Computed values

a-InGaZnO4 (low density, 5.24 g/cc), O atom (neighbours Zn at 2.06 Å (which has 4 O), Ga at 2.09 Å (5 O), In at 2.15 Å (3 O), In at 2.19 Å (5 O); 4.33 Å from the defect) at an O vacancy holding one H (charge 0; as H on metal; the missing O was bonded to 2 In and 1 Ga; nearest metals Ga at 1.9 Å, In at 2.3 Å, In at 2.4 Å, In at 2.9 Å and Ga at 3.2 Å)
functional: DFT (r2SCAN)
remark: a learned potential made the glass; this form is never the stable one in HSE06
net s spin on the atom (in its PAW sphere): 0.011 electrons
net p spin on the atom (in its PAW sphere): 0.059 electrons

orthorhombic lead zirconium oxide, zirconium-site beryllium (BeZr)
functional: DFT (r2SCAN)
distance from the Be atom to its nearest neighbour, O (charge 0): 1.56 Å
displacement of the Be atom from the lattice site (charge 0): 1.04 Å
distance from the Be atom to its nearest neighbour, O (charge -2): 1.59 Å
displacement of the Be atom from the lattice site (charge -2): 1.01 Å

amorphous In-Ga-Zn-O (In:Ga:Zn = 1:1:4), Zn atom (bonded to 3 O and 1 H; to 4 O without the defect; 1.67 Å from the defect) at an O vacancy holding two H (charge 0; as two H on metals; the missing O was bonded to 2 In and 2 Zn; nearest metals In at 2.0 Å, Zn at 2.1 Å, Zn at 2.2 Å, In at 2.9 Å and Ga at 3.1 Å)
functional: DFT (r2SCAN)
remark: such values missed their lab check; a learned potential made the glass
quadrupole coupling C_Q of ⁶⁷Zn: 28.5 MHz
field-gradient asymmetry η: 0.58

bare RuAl(110), ordered monolayer of the sulfonic acid C6H6O3S (R-SO3H → RSO3* + ½ H2, R = phenyl), 3.19 molecules per nm², 2 per cell
functional: rev-vdW-DF2
remark: this kind of calculation missed its lab check; r2SCAN+rVV10's magnetism here may be an artefact; such tilts were far too large; a ring has leant over, and binds through its carbons
mean tilt of the tails from the surface normal: 47.5 degrees

Zn/Mo co-doped tetragonal ZrO2 (P42/nmc) with 6.25% Zn and 6.25% Mo on the cation sites, zero stress, one Zr28Zn2Mo2O64 special quasirandom structure (SQS)
functional: DFT (r2SCAN)
remark: the same calculation in r2SCAN+rVV10 missed its lab check; the tetragonal cell is distorted, and is tetragonal only on average
energy relative to the polar Pca21 phase: -5.8 meV per formula unit

aluminium nitride (AlN), defect pair of aluminum-site zinc and aluminum-site silicon (ZnAl–SiAl), charge +1, C1 symmetry, atom: the defect's Si, with 4 N as neighbours
functional: HSE06 at r2SCAN's lattice
single-atom (Einstein) wavenumber (stiffest axis, with all other atoms held): 582 cm-1

theta-aluminium oxide in C2/m, defect pair of aluminum-site magnesium and oxygen-site fluorine (MgAl–FO), ground-state configuration in each charge state
functional: hybrid DFT (HSE06)
remark: the supercell may bias an open shell's anisotropy; not checked against measurements
transition level above the valence band top at a hydrostatic volume change of -1.5% (+1/0): 0.135 eV
transition level above the valence band top at a hydrostatic volume change of +1.5% (+1/0): 0.181 eV
transition level above the valence band top at -2% biaxial strain in the (001) plane (+1/0): 0.135 eV
transition level above the valence band top at +2% biaxial strain in the (001) plane (+1/0): 0.185 eV
transition level above the valence band top at -1% strain under uniaxial stress along [100] (+1/0): 0.158 eV
transition level above the valence band top at +1% strain under uniaxial stress along [100] (+1/0): 0.157 eV

clean, 2×1-reconstructed (001) face of silicon, gain peak (mostly the Ge-H stretch of GeH bonded to three Si) in the infrared difference spectrum (after less before, reacting groups only, field normal to the surface, 20 cm-1 line width) of the step H2O(g) → OH* + H* (at neighbouring atoms of two dimers in one row (bare Ge and bare Ge)), cell area 2.4 nm²
functional: r2SCAN+rVV10
remark: the product may have lower forms
harmonic wavenumber: 2100 cm-1

gas-phase oxidative addition Rh(acac)(cod) + CH4 → RhH(acac)(CH3)(cod), acac: acetylacetonate, cod: 1,5-cyclooctadiene
functional: r2SCAN-D4//ωB97X-D3(BJ)
remark: the same calculation in ωB97M-V missed its lab check on transition metals' reaction enthalpies; a species has a lower, rearranged form
reaction enthalpy at 298 K: 98.6 kJ/mol

SiHI2 adsorbed on Cl-precovered (9.2 nm⁻²) Si-terminated TaSi2(10-12), surface cell area 1.53 nm²
functional: r2SCAN+rVV10//rev-vdW-DF2
remark: the same calculation in rev-vdW-DF2 missed its lab check on clean surfaces; the surface itself rearranges; the layer rearranges into a higher form than its reference, and a lower one may exist; an adsorbed state may be short-lived; the layer has a lower arrangement that the search missed; may include a further rebuilding of the surface; the layer is metastable
change in adsorption energy from the clean surface (positive if weaker): 1.78 eV

hydroxyl-covered m-HfO2(-111) with terminal OH at 2.3/nm², bridging OH at 2.3/nm² and H2O at 2.3/nm², O atom (in C9H21O3Ti; bonded to C and Ti, and to Hf of the surface) of the adsorbed product of the step O-H* + Ti(OiPr)4 → O-Ti(OiPr)3* + iPrOH, adsorbed at an areal density of 0.76/nm²
functional: r2SCAN+rVV10
remark: the product may have lower forms
bond length O-C: 1.45 Å
bond length O-Ti: 2.01 Å
bond length O-Hf (to the surface): 2.16 Å
height above the adsorbate-free surface's top heavy atom: 0.2 Å

GaN(0001), with OH on three in four of the top Ga atoms and H2O on the rest, recoil ejection of Ga(OH) from the surface, kick along the outward normal to the group Ga(OH) as a whole, which has 3 Ga-N bonds to the surface and whose Ga lies 2.34 Å below the highest atom, 1.05 nm² cell at 0 K
functional: DFT (r2SCAN)
remark: not checked against measurements
frozen-atom removal energy (to take neutral Ga(OH) far away with every atom frozen): 7.24 eV

YAl3N4 in Cm, yttrium-site strontium (SrY), ordered alloy
functional: DD-RSH-CAM
remark: this method missed its lab check on levels
zero phonon line (electron capture at charge 0): 2.65 eV
relaxation energy (electron capture at charge 0): 0.88 eV
mean phonon energy (electron capture at charge 0): 67 meV
lower bound on the Huang Rhys factor (electron capture at charge 0): 13.2
classical barrier to nonradiative capture (electron capture at charge 0): 0.89 eV
emission peak if radiative (electron capture at charge 0): 1.77 eV

pristine C54 TiSi2(001), surface Ti atom (bonded to 5 Si, and to 2 C of the adsorbate; level with the adsorbate-free surface's top heavy atom) beside intact adsorbed Mo(CO)6, adsorbed at an areal density of 0.64/nm²
functional: r2SCAN ΔSCF on r2SCAN+rVV10 geometries
remark: its lab check passed, but had no case like this; the thin slab distorts; the surface is metastable, as it has a lower form; its calibration, in a metal, may not carry over; at best metastable, as a reacted form is lower
core-level Ti 2p3/2 binding energy (from the Fermi level, calibrated to one measured line): 454.06 eV

CH3CHCH2* dissociation to CH3CHCH* + H* at the (100) surface of iridium
functional: optB88-vdW//rev-vdW-DF2
remark: not checked against measurements
reaction energy (each species adsorbed separately): -0.17 eV

reaction HF + SiF3(SiH(SiH3)2) → SiF4 + SiH2(SiH3)2 in aqueous solution, undissociated solutes at 1 mol L⁻¹ in pure water, no explicit solvent molecules
functional: PBE0-D3(BJ)/SMD//B3LYP-D4
remark: checked against only a few measurements; the continuum hydrates HF too weakly
Gibbs energy of reaction at 25 °C: -105.1 kJ/mol

amorphous phase of LaAlO3, one He atom, at rest in the lowest-energy site of one cell, centered 2.38 Å from the nearest atom of the pristine glass, shortest contact He–O 2.55 Å
functional: r2SCAN+rVV10
remark: a learned potential made the glass
Bader charge of He: -0.03 e
largest displacement of an atom of the glass: 0.17 Å
strain energy of the glass: 0.04 eV

first transition state of the Si-N bond-breaking wet-etch reaction of SiF3-NHSiH3 (SiN_x cluster model) with aqueous OH⁻, 2 further explicit waters, etchant at 1 mol/L, associative path; at this point: Si-O forms and H transfer
functional: B3LYP-D4/C-PCM
Si-N distance (bond to the leaving group): 1.659 Å
magnitude of the imaginary frequency: 58 cm-1
Si-O distance (forming bond): 2.934 Å
angle between the forming bond and the bond to the leaving group: 80 degrees

InAs (F-43m) with P on 1.56% of the As sites (2.8×10²⁰ cm⁻³), periodic array of neutral dopants, at the undoped r2SCAN+rVV10 lattice, no spin-orbit coupling
functional: LAK on r2SCAN geometries
remark: the same calculation in HSE06 missed its lab check
calculated change in the band gap on doping (between the host-like band edges): 0.004 eV

In-Zn-O in the amorphous phase (In:Zn at. ratio 1:3), O atom (bonded to 2 In and 2 Zn at 1.93 to 2.24 Å), non-defective cell, melt-quench realization 6
functional: LAK on r2SCAN geometries
remark: such values missed their lab check; a learned potential made the glass
quadrupole coupling C_Q of ¹⁷O: 1.02 MHz

Gd-doped polar orthorhombic HfO2 (Pca2₁) with Gd on 6.25% of cation sites and charge-compensating vacancies on 1.56% of O sites, ε = -1% (biaxial), (001) film, Hf30Gd2O63 SQS supercell, uniform P reversal, oxygen moving across the cation planes via a Pbcm structure
functional: DFT (r2SCAN)
remark: the same calculation in r2SCAN+rVV10 missed its lab check; real films switch at far lower fields
intrinsic coercive field from the path's steepest slope (forward): 19.5 MV/cm
intrinsic coercive field from the path's steepest slope (backward): 19.1 MV/cm

the second intermediate in the aqueous cleavage of the Si-Si bond of Si(SiH3)F2-SiH3 (a cluster model of silicon) by F⁻, 1 further explicit water, etchant at 1 mol/L, associative path; at this point: with the bond broken and a new group on the center
functional: B3LYP-D4/C-PCM
Si-Si distance (bond to the leaving group): 3.875 Å

amorphous In-Ga oxide (In:Ga = 1:2), O atom (bonded to 2 In and 1 Ga; 3.97 Å from the defect) at an O vacancy holding one H (charge -1; as H on metal; the missing O was bonded to 2 In and 2 Ga; nearest metals In at 1.8 Å, Ga at 2.0 Å, In at 2.1 Å, Ga at 2.5 Å and Ga at 3.7 Å)
functional: DFT (r2SCAN)
remark: not checked against measurements; a learned potential made the glass; metals trap two of the electrons, and in HSE06 such forms are almost never as stable as charge +1; without the cell's charged background, about 0.2 eV higher per unit of positive charge; with the core hole its sign may differ
initial-state O 1s binding-energy shift (relative to its element's mean in the defect-free film): -0.24 eV
initial-state O 1s binding-energy shift (relative to the same atom without the defect): 0.09 eV

beta-trisilicon tetranitride, silicon-site silver (AgSi), charge -1, spin 1, about Cs symmetry, nucleus: Si with 4 N at 1.64 to 1.75 Å, 3.0 Å from the atom with the most spin, mean of 2 alike
functional: PBEsol on HSE06 geometries
net spin on the atom (in its Voronoi cell): 0.003 electrons